Computed values

We ran HSEsol+SOC on MgZrIrRh in P-42m and found that its volume per atom is 15.7 Å³/atom.
We ran r2SCAN meta-GGA on Ge6SSe4Te in #8 (at 4.5 GPa) and found that its volume per atom is 21.6 Å³/atom.